The (0 1 0) surface of Cu4Pd (space group C2/m) (7.3 Å thin film) was studied in PBEsol, where its γ_surf equals 1.82 J/m2.
Within r2SCAN+D3(BJ), the point defect Va_Mo (q = 0) (site 2 of 2) in MoN2Zr (space group R-3) (48 atoms/cell) (remark: doubtful: a reported test of magnetic order or of stability may not show what is said of it) is found to have a DOS within ~0.4 eV of E_F of 0.314 states/eV per atom.
Within TASK, the point defect Sn_As in AsH2InO5 (space group P-1) (substituted fraction x = 1/4) is found to have a net spin magnetisation per cell of 1 μB and a largest atomic spin magnetic moment of 0.666 μB.
Within rMS-RPBEl, BaFeO6I (space group P312) (remark: not the ground state) is found to have a calculated ε(lowest unoccupied) − ε(highest occupied) of 0.000 eV.
Within optB86b-vdW, the point defect Al_Si in AgPt5Si (space group P4/mmm) (substituted fraction x = 1/4) is found to have a DOS within ~0.4 eV of E_F of 0.743 states/eV per atom.
Within HISS, Au substituting for Ta in M-type GdTaO4 (space group C2/c) (1 in 4) (remark: doubtful) is found to have a calculated largest gap near E_F of 3.603 eV.
Within PBEsol, the point defect Ga_Si in GdRu2Si2 (space group I4/mmm) (Ga doping level: 25%) is found to have a DOS within ~0.4 eV of E_F of 0.573 states/eV per atom, a spin polarisation in the vicinity of the Fermi level of -4.91 %, a net spin magnetisation per cell of 14.39 μB and a largest atomic spin magnetic moment of 7.044 μB.
Within PBEsol, the point defect Va_Pb (q = 0) (site 3 of 3) in ordered PbSe0.25Te0.75 (space group Pmmm) (32 atoms/cell) (remark: doubtful: the moment doesn't fit the electron count, so bands are partly filled on this k-mesh) is found to have a net spin magnetisation per cell of 0.894 μB and a largest atomic spin magnetic moment of 0.114 μB.
Within r2SCAN+rVV10, a sheet of WSnS2Se2 (space group Cm) (1 layer) is found to have an average nearest-neighbor distance ⟨d_NN⟩ of 2.485 Å, a z_max − z_min of the atomic positions of 3.216 Å, an a of 3.371 Å and a cell parameter along the b axis of 6.463 Å.
Within PBEsol, O6TeW (space group R-3) is found to have a calculated bandgap of 1.83 eV.
Within HSE06, the point defect Pt_Pd in MnP-type palladium monosilicide (substituted fraction x = 1/16) is found to have an energy of substitution of -0.38 eV.
A (001)-oriented film of Co5Ni2 (approximately 11 Å thick, {210} in cubic notation) was studied in r²SCAN, where its work function Φ equals 4.24 eV.